Simulation summary

Crystal; Symmetry; Functional; Calculated energy band gap [eV]
Ba2LaNbO6 (barium lanthanum niobium oxide); C2/m, monoclinic; PBE; 3.13